{"formula": "Fe2O4Ti", "sg": "C2/m", "expt.": "Fe2O4Ti (phase not stated): ordered moment 4.2 μB (for Fe, 4.2 K); Fe2O4Ti (ulvöspinel, Fd-3m): saturation moment per atom 0.029 μB (in a saturating field, approximate; weak net moment of a nominal antiferromagnet)", "xc": "r2SCAN+U", "site magnetic moment (max.) [Bohr magnetons]": 3.48, "magnetization [T]": 1.20}
{"formula": "LiMnO3", "sg": "Cc", "xc": "DFT-r2SCAN", "site magnetic moment (max.) [Bohr magnetons]": 2.24, "magnetization [T]": 0.00}
{"formula": "BrEu2H3", "sg": "P-3m1", "xc": "DFT-r2SCAN", "remark": "the magnetic order is undecided", "site magnetic moment (max.) [Bohr magnetons]": 6.66, "magnetization [T]": 1.61, "energy by which FM order is favored over the best competing order [meV per magnetic atom]": 0.0}
{"formula": "Ruddlesden-Popper Cr2O7Sr3", "xc": "DFT-r2SCAN", "site magnetic moment (max.) [Bohr magnetons]": 1.65, "magnetization [T]": 0.00, "magnitude of the spin polarization at the Fermi level [%]": 0.0, "energy by which FM order is favored over the best competing order [meV per magnetic atom]": -25}
{"formula": "CrMoO4", "sg": "C2/m", "xc": "DFT-PBE", "site magnetic moment (max.) [Bohr magnetons]": 2.12, "magnetization [T]": 0.00, "energy by which FM order is favored over the best competing order [meV per magnetic atom]": -73}
{"formula": "Al2Cl8Cu", "sg": "P2_1/c", "xc": "DFT-r2SCAN", "remark": "the magnetic order is undecided", "site magnetic moment (max.) [Bohr magnetons]": 0.58, "magnetization [T]": 0.04}
{"formula": "B4MnTi", "sg": "P6/mmm", "xc": "DFT-r2SCAN", "site magnetic moment (max.) [Bohr magnetons]": 2.81, "magnetization [T]": 0.00, "magnitude of the spin polarization at the Fermi level [%]": 0.0, "energy by which FM order is favored over the best competing order [meV per magnetic atom]": -14}
{"formula": "RuO2", "sg": "P42/mnm", "xc": "DFT-r2SCAN", "site magnetic moment (max.) [Bohr magnetons]": 0.75, "magnetization [T]": 0.00, "magnitude of the spin polarization at the Fermi level [%]": 0.0, "energy by which FM order is favored over the best competing order [meV per magnetic atom]": -31}
{"formula": "CrF6Pd", "sg": "P-1", "xc": "r2SCAN+U+rVV10", "site magnetic moment (max.) [Bohr magnetons]": 2.28, "magnetization [T]": 0.00, "energy by which FM order is favored over the best competing order [meV per magnetic atom]": -34}
{"formula": "TlVCl3", "sg": "P63/mmc", "xc": "r2SCAN+U", "site magnetic moment (max.) [Bohr magnetons]": 2.44, "magnetization [T]": 0.00, "energy by which FM order is favored over the best competing order [meV per magnetic atom]": -113}
{"formula": "Gd4Ni3Ru3Ga2", "sg": "R-3m", "xc": "DFT-r2SCAN", "remark": "the magnetic order is undecided", "site magnetic moment (max.) [Bohr magnetons]": 7.20, "magnetization [T]": 1.52, "magnitude of the spin polarization at the Fermi level [%]": 2}
{"formula": "O3OsRb", "sg": "Pn-3", "xc": "DFT-r2SCAN", "site magnetic moment (max.) [Bohr magnetons]": 0.60, "magnetization [T]": 0.00, "energy by which FM order is favored over the best competing order [meV per magnetic atom]": -53}